hybrid DFT (HSE06) predicts that the P_Si-Ge_Si associate in β-Si3N4 in P6_3/m (total magnetic moment 1 μB for q = 0 and 0 μB for q = -1, metastable configuration at q = 0) (remark: one charge is never the lowest (negative U); it has rearranged away from the named sites; one vibration describes it poorly; such values missed their lab check) has a Huang Rhys factor (charge 0, from the geometry of charge -1) of 28, an effective phonon energy (charge 0, along the 0/-1 configuration coordinate) of 66 meV, a Huang Rhys factor (charge -1, from the geometry of charge 0) of 64 and an effective phonon energy (charge -1, along the 0/-1 configuration coordinate) of 44 meV.